Simulation summary

LiCoPO4 (Pnma) (element: Li) was studied in r2SCAN+U, where its avg. E_bind of Li in the lattice equals 4.56 eV per atom, its average potential vs. Li metal for complete Li removal equals 4.56 V, its volume change upon lithium uptake relative to the lithium-free structure equals 5.9 %, its decomposition energy after full lithium extraction (negative if stable) equals 53 meV atom⁻¹ and its average deinsertion voltage Vav (100% of Li removed) equals 4.56 V.
Mn₂LiAsO₆ (P1, triclinic) (element: Li) was studied in r2SCAN+U, where its avg. E_bind of Li in the lattice equals 4.30 eV per atom, its average potential vs. Li metal for complete Li removal equals 4.30 V, its volume change upon lithium uptake relative to the lithium-free structure equals 4.1 %, its decomposition energy after full lithium extraction (negative if stable) equals 107 meV atom⁻¹ and its average deinsertion voltage Vav (100% of Li removed) equals 4.30 V.